We ran r2SCAN on Cl-decorated O vacancy near the interface of amorphous SiO2 on amorphous InGaZnO4 (interface model 2) (within non-crystalline InGaZnO4, 0.5 Å from interface no. 2) (remark: one site in one model; includes a wider rearrangement of the stack; not checked against measurements) and found that its binding energy with respect to atomic Cl (positive = exothermic binding), q = +1 → +1 is 5.21 eV.